Simulation summary

| Compound | Symmetry | Case | Theory | (001) out-of-plane strain [%] |
|---|---|---|---|---|
| α-Ta5Si3 | I4/mcm | -1.6% biaxial strain in the (001) plane | r²SCAN | 1.271 |
| layered perovskite Rb2MnF4 | - | ε_biax = +1.5% in the (001) plane | GGA-PBEsol | -1.119 |
| ZrNbCN | P4/mmm | ε_biax = +0.5% in the (001) plane | GGA-PBEsol | -0.148 |
| pre-perovskite PbTiO3 | I4/m | +3% biaxial strain in the (001) plane | GGA-PBEsol | -1.441 |
| K2OsCl5Br | I4mm | ε_biax = -3% in the (001) plane | GGA-PBE | 3.049 |
| anatase TiO2 | I4_1/amd | ε_biax = -2.4% in the (001) plane | GGA-PBE | 3.865 |
| chalcopyrite CuBS2 | - | ε_biax = -1.2% in the (001) plane | GGA-PBEsol | 1.286 |
| NaMgAs | P4/nmm | ε_biax = -2.4% in the (001) plane | GGA-PBE | 1.404 |
| LaLuAl2O6 | I-42m | ε_biax = -2% in the (001) plane | GGA-PBEsol | 1.542 |
| HfZr3O8 | P-4m2 | -1.5% biaxial strain in the (001) plane | GGA-PBE | 0.698 |
| SrPt2As2 | P4/nmm | ε_biax = -3% in the (001) plane | GGA-PBEsol | 3.889 |
| ordered In0.5Ga0.5Bi | P4/mmm | ε_biax = +3% in the (001) plane | GGA-PBE | -3.056 |
| Ba2TiRuO6 | P4/mmm | ε_biax = -0.5% in the (001) plane | GGA-PBEsol | 0.341 |
| CoFeN2 | P-4m2 | ε_biax = +1.6% in the (001) plane | GGA-PBEsol | -2.155 |
| CuSn3O4 | P4mm | ε_biax = +0.8% in the (001) plane | r²SCAN+D3(BJ) | -0.774 |
| ordered Hf0.5Zr0.5N | P4/mmm | ε_biax = +2% in the (001) plane | GGA-PBEsol | -0.655 |
| YSiGeNbS8 | I-4m2 | ε_biax = -3% in the (001) plane | LDA | 1.672 |
| rutile SnO2 | P42/mnm | -1% biaxial strain in the (001) plane | GGA-PBE | 0.708 |
| Sr3Zr3In2N2 | P-4m2 | ε_biax = -1.2% in the (001) plane | GGA-PBEsol | 0.729 |
| ordered Ge2.5Si0.5N4 | I-4 | ε_biax = -1.2% in the (001) plane | GGA-PBEsol | 1.388 |
| chalcopyrite ZnGeAs2 | I-42d | +1.5% biaxial strain in the (001) plane | r²SCAN | -1.402 |
| TaWMo2Si8 | I-4m2 | +3% biaxial strain in the (001) plane | GGA-PBE | -1.048 |
| Pb3ZrNb2O9 | P4/mmm | -2% biaxial strain in the (001) plane | r²SCAN | 1.368 |
| Hf2SnSiO8 | I-4m2 | ε_biax = +1% in the (001) plane | LDA | -0.631 |